Simulation summary

With r²SCAN, we obtain for monoclinic BaCoGa$_{2}$ in P2$_{1}$/m an average volume per atom of 21.6 Å3/atom.

With rVV10, we obtain for orthorhombic tungsten ditelluride in Pmn2$_{1}$ an average volume per atom of 27.1 Å3/atom.